Calculated properties

Crystal & Space group & Case & Theory & Remark & Atomic spin population (Voronoi partitioning) [electrons] \\
\hline
HfO2 & Pca21 & Sc on Hf's site next to Si on Hf's site, charge -2, spin 1/2, about C1 symmetry, nucleus: Si with 3 O at 1.68 to 1.70 Å, part of the defect and with the most spin & r2SCAN on HSE06 geometries & the electron may be partly the host's own & 0.602 \\